3R-molybdenum disulphide (R3m), Hf_Mo defect, with the pure elements as reservoirs by r2SCAN+rVV10 with HSE06 band edges (remark: not checked against measurements) => ΔHf (EF = E_VBM + Eg/2) -1.14 eV, most stable charge state with the Fermi level at midgap -1 e
a-InGaZnO (In:Ga:Zn = 1:1:2), 11 O atoms (those within 4 Å of the defect) at an O vacancy (charge +2; the missing O was bonded to 3 In and 1 Zn; nearest metals In at 2.1 Å, In at 2.2 Å, Zn at 2.4 Å, In at 2.8 Å and Zn at 3.5 Å) by r2SCAN meta-GGA (remark: not checked against measurements; a learned potential made the glass; includes a lasting rearrangement of the glass; without the cell's charged background, about 0.2 eV higher per unit of positive charge) => average O 1s XPS binding-energy shift (initial-state approximation, referenced to the same atoms without the defect) -0.07 eV
interstitial O in amorphous In-Zn oxide (In:Zn = 1:3), at a site where it rests at charge 0 as a peroxide ion, with O bonded to Zn at 2.08 Å, In at 2.27 Å, and O bonded to Zn at 2.02 Å, Zn at 2.02 Å, Zn at 2.05 Å, Fermi level at the conduction band minimum, against ½O2 by HSE06 (relaxed in HSE06) (remark: a learned potential made the glass; not checked against measurements, and a related check on crystals missed; one site in one model) => formation energy of the defect in the 0 charge state 1.00 eV
the gas-phase oxidative addition RhCl(CO) + CH3OH → RhH(CH3O)Cl(CO) by transition-state theory with Eckart tunneling on ωB97M-V//ωB97X-D3(BJ) (remark: this method missed its lab check on rates; needs a change of spin, so may be far slower; may be far slower at low pressure) => decadic logarithm of the infinite-pressure rate coefficient in cm³ s⁻¹ molecule⁻¹ for the singlet route at 100 °C -21.4, decadic logarithm of the infinite-pressure rate coefficient in cm³ s⁻¹ molecule⁻¹ for the singlet route at 200 °C -19.9, decadic logarithm of the infinite-pressure rate coefficient in cm³ s⁻¹ molecule⁻¹ for the singlet route at 300 °C -18.9, decadic logarithm of the infinite-pressure rate coefficient in cm³ s⁻¹ molecule⁻¹ for the singlet route at 400 °C -18.1